PBE predicts that β-CoGa (biaxial ε_∥ = +3%, (110) plane) has a lowest optical phonon at the zone centre (negative if imaginary) of 176.7 cm⁻¹.
LDA gives TiSi (titanium monosilicide) (Cmmm, no. 65) ((001) in-plane biaxial strain of +4.5%, no out-of-plane cell relaxation) a lowest optical phonon at the zone centre (negative if imaginary) of 89.16 cm⁻¹.